Simulation summary

Q: What does r2SCAN ΔSCF on r2SCAN+rVV10 geometries give for an F atom (bonded to Al of the surface) of reacted CF2 (split into CF (on Ru) and F (on Al)) on clean (110) surface of RuAl (surface coverage 1.00 nm⁻²) (remark: not checked against measurements; other products may be lower)?
A: The F 1s binding energy plus the adsorbate-free surface's work function minus the 1s binding energy of F bonded to C in gaseous CF$_{2}$ is -6.55 eV, the ΔBE_initial(F 1s) vs. F bonded to C in CF$_{2}$(g), with Φ of the adsorbate-free surface added is -2.48 eV and the F 1s core-level shift minus its initial-state part, both relative to F bonded to C in gas-phase CF$_{2}$ and with the adsorbate-free surface work function added is -4.07 eV.

Task: estimate the HISS result for a Si dangling bond (backed by three Si, a model of the Pb1 centre) with N in place of the Si near the interface of SiO2 on Si(001) (0.7 Å into the Si from interface 2) (remark: one site in one model; not checked against measurements).
Answer: passivation reaction energy (negative if exothermic) exchanging atoms with N2 molecules and Si (Fermi level at mid-gap of Si) -1.16 eV

Q: What does r2SCAN + T-matrix and Boltzmann transport give for a magnesium-for-gallium substitution in ZnInGaO$_{4}$ (indium gallium zinc oxide) (R3m) (ordered cell, defect charge -1, defect density 1e20 cm⁻³, scattering by free carriers not included) (remark: this method missed its lab check on dopants that give free carriers; the defect's scattering is probably a little low; the real, disordered material conducts heat much less well)?
A: The in-plane (⊥ c) lattice thermal conductivity at 300 K is 26.1 W/m·K and the lattice thermal conductivity along the c axis at 300 K is 19.1 W/m·K.

Q: What does RPBE on rescaled rev-vdW-DF2 geometries give for one copper atom incorporated on the niobium sublattice of NbSi$_{2}$ at 1.2 Å below the silicon-terminated (10$\bar{1}$2) face (remark: the same calculation in rev-vdW-DF2 missed its lab check on pure metals)?
A: The Cu-for-Nb substitution energy vs. solid copper and niobium is 1.71 eV and the seg. energy (ref. like site at depth 4.1 Å, negative favors this site) is -1.52 eV.

Q: What does HSE06 on r2SCAN geometries give for an O atom (neighbours Zn at 1.98 Å (which has 4 O), Zn at 2.00 Å (4 O), In at 2.14 Å (4 O), In at 2.23 Å (6 O); 3.18 Å from the defect) at an O vacancy (charge +1; the missing O was bonded to 2 In and 2 Zn; nearest metals In at 1.7 Å, In at 2.1 Å, Zn at 2.4 Å, Zn at 2.7 Å and Zn at 2.9 Å) in amorphous multicomponent oxide with In, Ga and Zn cations in a mole ratio of 5:1:6 (remark: a learned potential made the glass; it may ionize in a larger cell; this form is never the stable one in HSE06)?
A: The local s spin magnetization inside the PAW sphere is 0.006 electrons and the spin-up minus spin-down p occupancy of the atom's PAW sphere is 0.062 electrons.

Q: What does HSE06 on r2SCAN+rVV10 geometries give for Al$_{0.67}$Sc$_{0.33}$N in the wurtzite structure with 2.08% of its cations and 2.08% of its nitrogen atoms removed to form compensating vacancies (zero stress, one Al$_{31}$Sc$_{16}$N$_{47}$ SQS supercell, coherent switching path through the planar layered-hexagonal structure)?
A: The calculated electronic band gap (at the transition state) is 2.08 eV.

Task: estimate the LC-ωPBE-D3(BJ)/SMD//B3LYP-D4 result for the aqueous reaction HF + Si(OH)2(NHSiH3)(OP(O)(OH)2) → SiH3(NH2) + SiF(OH)2(OP(O)(OH)2) (in pure water, 1 M undissociated molecules, continuum solvation only) (remark: checked against only a few measurements; the continuum hydrates HF too weakly).
Answer: change in Gibbs energy on reaction at 25 °C -56.4 kJ/mol

Task: estimate the transition-state theory on r2SCAN+rVV10 result for the reaction Si-N + HBr → Si-Br + H-N of one molecule with one Si-N bond in a-SiCN:H with 39 at.% H (modeled as Si$_{36}$N$_{22}$C$_{28}$H$_{54}$) (one typical site, r(Si–N) = 1.77 Å, CN of attacked Si = 1 N + 3 C, CN of leaving N = 3 Si, θ(Si–N–Si) = 113°, 119° from the reacting bond) (remark: not checked against measurements; the glass is a bond-switching model; may be several orders of magnitude too high; the highest of 2 saddles; rough, as the saddle's unstable mode wasn't resolved; no tunnelling or back reaction).
Answer: log10 of the rate in s⁻¹, normalized per bond, at the equilibrium gas loading for 1 bar and 25 °C -14.5

Task: estimate the one-shot HSE06 on r2SCAN+rVV10 orbitals and geometries result for a freestanding (100)-oriented tetragonal ZrO$_{2}$ (P42/nmc) thin film with a thickness of 8 cation layers (Miller indices referred to a 3.6 × 3.6 × 5.2 Å cell, 1 HF adsorbed per 37 Å² surface cell on each side) (remark: not checked against measurements).
Answer: γ$_{surf}$ (mean of both faces, relative to the crystal and free HF at 0 K) 0.39 J m⁻², excess energy over the bulk monoclinic (P21/c) polymorph and free HF molecules at 0 K 210.6 meV per cation and energy of the parent bulk crystal relative to the bulk monoclinic (P21/c) phase 96.6 meV per cation

Q: What does rev-vdW-DF2 give for atomic hydrogen adsorbed on ruthenium (0001) with C$_{6}$H$_{6}$ preadsorbed at 1.3 per nm² (supercell area of 1.59 nm²) (remark: this method missed its lab check on clean surfaces; the clean surface's cell may differ in width)?
A: The shift in adsorption energy vs. the clean surface (positive if weaker) is -0.01 eV.

Q: What does ωB97M-V/SMD//B3LYP-D4 give for the aqueous reaction CH6O6Si4 (SMILES C[Si]12O[SiH]3O[SiH](O[SiH](O3)O1)O2) + HF → CH7FO6Si4 (SMILES C[Si]1(F)O[SiH]2O[SiH](O)O[SiH](O2)O1) (in pure water, 1 M undissociated molecules, continuum solvation only) (remark: checked against only a few measurements; the continuum hydrates HF too weakly)?
A: The change in Gibbs energy on reaction at 25 °C is -74.3 kJ/mol and the E$_{el}$(products) − E$_{el}$(reactants) is -106.9 kJ/mol.

Task: estimate the scalar-relativistic LDA result for an isolated pair of neutral Hg and Pb atoms (lowest electronic state found, classical scattering by the repulsive part of the potential, by centre-of-mass energy) (remark: not checked against measurements).
Answer: σ$_{MT}$(E = 100 eV) 6.25 Å², σ$_{MT}$(E = 300 eV) 4.19 Å², σ$_{MT}$(E = 1000 eV) 2.47 Å² and σ$_{MT}$(E = 3000 eV) 1.42 Å²